Calculated properties

r2SCAN predicts that monoclinic Mg2PbGe3Sn2Se8 (C2/m) (remark: doubtful: the cell and its end members may not have kept one structure) has a ΔH_mix relative to MgPb2SnSe4 (Cmmm) and MgGe2SnSe4 (Cmmm) of 2.308 meV/atom.